First-principles data

HSE06 hybrid DFT predicts that RbK3Na2As2 in P3m1 has an a-axis lattice constant of 5.362 Å, a lattice parameter c of 10.80 Å, a ρ of 2.461 g cm⁻³, an average nearest-neighbor distance ⟨dNN⟩ of 3.304 Å and a minimum interatomic distance of 3.096 Å. r2SCAN meta-GGA predicts that Ga incorporated on the Al sublattice in HfRuCoAl in F-43m (site fraction 1/8) has an a-axis lattice constant of 6.112 Å, an average distance from the impurity site to the 8 nearest atoms of 2.658 Å and a relative change in mean atomic volume of -0.021 %. r2SCAN meta-GGA predicts that Si substituting for Al (site 4 of 4) in InAl2PAs2 in P3m1 (1 in 16) has an a-axis lattice constant of 4.055 Å, a lattice parameter c of 20.00 Å, an average distance from the impurity site to the 4 nearest atoms of 2.404 Å and a relative change in mean atomic volume of -0.242 %. r2SCAN meta-GGA gives Mn incorporated on the Al sublattice in Heusler NbRu2Al (site fraction 1/8) an a-axis lattice constant of 6.159 Å, an average distance from the impurity site to the 8 nearest atoms of 2.686 Å and a relative change in mean atomic volume of 0.230 %. r2SCAN meta-GGA predicts that S incorporated on the C sublattice in 211 MAX phase vanadium aluminum carbide (site fraction 1/8) has an a-axis lattice constant of 2.926 Å, a lattice parameter c of 13.12 Å, an average distance from the impurity site to the 6 nearest atoms of 2.155 Å and a relative change in mean atomic volume of 2.994 %. r2SCAN meta-GGA predicts that Bi substituting for Ru in RuO2 in Pa-3 (1 in 8) has an a-axis lattice constant of 4.934 Å, an average distance from the impurity site to the 6 nearest atoms of 2.238 Å and a relative change in mean atomic volume of 5.992 %. r2SCAN meta-GGA gives Al incorporated on the Mg sublattice (13-fold site) in Mg5Pd2Cu in Pbam (site fraction 1/20) an a-axis lattice constant of 5.599 Å, a lattice parameter b of 10.86 Å, a lattice parameter c of 4.407 Å, an average distance from the impurity site to the 13 nearest atoms of 2.857 Å and a relative change in mean atomic volume of -0.791 %. r2SCAN meta-GGA predicts that S incorporated on the As sublattice (next to 3 Ga and 1 In) in InGa3As3Sb in Pm (site fraction 1/12) has an a-axis lattice constant of 6.815 Å, a lattice parameter b of 4.161 Å, a lattice parameter c of 7.258 Å, an average distance from the impurity site to the 4 nearest atoms of 2.585 Å and a relative change in mean atomic volume of 0.065 %. r2SCAN meta-GGA gives Nb incorporated on the W sublattice in Co2WSi2 in I4/mmm (site fraction 1/5) an a-axis lattice constant of 3.529 Å, a lattice parameter c of 9.792 Å, an average distance from the impurity site to the 16 nearest atoms of 2.889 Å and a relative change in mean atomic volume of 0.673 %. r2SCAN meta-GGA predicts that Cd substituting for Mg in MgSc3Ir2 in P4/mmm (1 in 4) has an a-axis lattice constant of 3.135 Å, an average distance from the impurity site to the 12 nearest atoms of 3.253 Å and a relative change in mean atomic volume of -1.523 %. r2SCAN meta-GGA predicts that In incorporated on the Al sublattice in G-phase MnAl12 (site fraction 1/24) has an a-axis lattice constant of 7.468 Å, an average distance from the impurity site to the 11 nearest atoms of 2.852 Å and a relative change in mean atomic volume of 2.006 %. HSE06 hybrid DFT gives Hf3TiO8 in Pm an a-axis lattice constant of 5.520 Å, a lattice parameter b of 3.298 Å and a lattice parameter c of 6.393 Å.